Computed values

With DFT-HSE06, we obtain for a (112̄0) slab of hexagonal lanthanum palladium silver germanide La₂PdAgGe₂ (space group P6̄m2) (8.8 Å thin film) (remark: doubtful: it includes the strain energy of another functional's geometry) a surface energy of 1.2 J/m². With DFT-r2SCAN, we obtain for monoclinic ordered In₀.₂₅Ga₀.₇₅P₀.₇₅Sb₀.₂₅ (space group Cm) a lattice constant a of 6.987 Å, a lattice constant b of 4.048 Å, a lattice constant c of 13.36 Å, a density of 4.736 g/cm³, a mean distance to the nearest neighbour of 2.425 Å and a mean distance from Ga to its 4 nearest neighbours of 2.475 Å. Calculations on rhombohedral titanium indium nitride Ti₂InN (space group R3m) with r2SCAN+SOC (remark: doubtful: it includes the strain energy of another functional's geometry) yield a formation energy of -1.2 eV per atom. With DFT (LDA), we obtain for Vac_{Br}× in tetragonal copper gallium bromide CuGaBr₄ (space group I4̄) (supercell size: 30 atoms, reference: pure elements) (remark: doubtful: it includes the strain energy of another functional's geometry) a formation energy of 3.0 eV.